Simulation summary

Task: estimate the r²SCAN+rVV10 result for the etch step (*O)3SiF + HF(g) → (*O)2SiF2 + *OH (HF breaking the Si-O back bond; biaxially strained by -2%) on α-cristobalite SiO2(101) surface with 4.9 single silanols/nm² (cell area 1.57 nm²) (remark: not checked against measurements).
Answer: adsorption energy before reaction (negative if bound) -0.69 eV, reaction energy (from the separated reactants to the product) 0.10 eV and reaction energy (from the separated reactants to the product, at the best site found) -0.49 eV

Task: estimate the RPBE//r²SCAN+rVV10 result for the reaction SiCl4(g) → SiCl3* + Cl* (dissociative adsorption; the two halves go to neighbouring atoms of two dimers in one row) at whichever two nearby dimer atoms give the lowest path (bare Ge and bare Ge) on bare germanium (001) wafer surface, 2×1 reconstructed (2.56 nm² supercell) (remark: not checked against measurements).
Answer: adsorption energy before reaction (negative if bound) 0.29 eV, reaction energy (from the separated reactants to the product) -0.57 eV and reaction energy (from the separated reactants to the product, at the best site found) -0.74 eV

Task: estimate the r²SCAN+rVV10 result for the ligand transfer F* + GaCl3 → Cl* + GaFCl2, which hands Cl to a top Al atom (originally bonded to 2 O and 2 F) on amorphous Al2O3 with 7.2 F per nm² (1.11 nm² cell) (remark: not checked against measurements; one patch of a glass that a learned potential made; the surface is metastable, as it has a lower form).
Answer: adsorption energy before reaction (negative if bound) -1.55 eV, reaction energy (from the separated reactants to the separated products) 0.58 eV, reaction energy (from the separated reactants to the adsorbed products, before desorption) -0.50 eV and desorption energy of the gaseous product 1.09 eV

Task: estimate the ωB97M-V//r²SCAN+rVV10 result for the ligand transfer F* + HCOOH → HCOO* + HF, which hands HCOO to a top In atom (originally bonded to 3 O and 3 F) on fluorine-terminated bixbyite-type In2O3(111) with a F surface density of 3.4 nm⁻² (1.78 nm² supercell) (remark: not checked against measurements; the reagent may bind far more strongly at the surface's O).
Answer: adsorption energy before reaction (negative if bound) -0.96 eV

Task: estimate the HSE06-D3(BJ)//r²SCAN+rVV10 with a ωB97M-V cluster correction result for the reaction Si-H* + InCl3 → Si-InCl2* + HCl (ligand exchange on a hydrogen-ended surface) on Si(100)-(2×1) with a monolayer of hydrogen (one H on every dimerized Si) (cell area 1.18 nm²) (remark: not checked against measurements).
Answer: adsorption energy before reaction (negative if bound) -0.81 eV